unsupported (110) nanosheet comprising 8 cationic layers of m-Hf0.5Zr0.5O2 (P21/c), ordering: alternating Hf/Zr planes, cell: 2×1, adsorbates: none by r2SCAN+rVV10 (remark: not checked against measurements) → out-of-plane distance between metal-ion layers 7 and 8, numbered from the termination with the higher vacuum level 1.268 Å
unsupported 8-cation-layer (011) slab cleaved from ferroelectric o-HfO2 (Pca21), polarization along c, per 37 Å² cell: 1 H2O on each side, 1 H⁺ removed from the positive side and added to the negative side by r2SCAN+rVV10 (remark: not checked against measurements) → distance between cation planes 7 and 8, counting from the positively polarised side 1.639 Å